Within r2SCAN+rVV10 with HSE06 band edges, PdSe2(001) on top of CuBr(110) is found to have a valence offset (film less substrate) of 0.562 eV.